Calculated properties

PbZrO4 [P2/c] was studied in r2SCAN+rVV10, where its net magnetic moment μ equals 0.00 Bohr magnetons per atom. Within r2SCAN+rVV10, monoclinic Bi5 Cu1 S8 [C2, #5] is found to have a net magnetic moment μ of 0.00 Bohr magnetons per atom. Within DFT (r2SCAN), NaZnSb [P4/nmm] is found to have a net magnetic moment μ of 0.00 Bohr magnetons per atom. monoclinic Ga1 O3 Sc1 [C2/m, #12] was studied in HSEsol, where its net magnetic moment μ equals 0.00 Bohr magnetons per atom. monoclinic C6 Nb1 Ta5 [C2/m, #12] was studied in DFT (r2SCAN), where its net magnetic moment μ equals 0.00 Bohr magnetons per atom. rhombohedral Bi2 Se2 Te1 [R3m, #160] was studied in HSE06+D3, where its net magnetic moment μ equals 0.00 Bohr magnetons per atom. tetragonal Ir8 V1 [I4/mmm, #139] was studied in r2SCAN+rVV10, where its net magnetic moment μ equals 0.00 Bohr magnetons per atom. Within r2SCAN+rVV10, orthorhombic Bi2 Sn1 Sr2 [Immm, #71] is found to have a net magnetic moment μ of 0.00 Bohr magnetons per atom.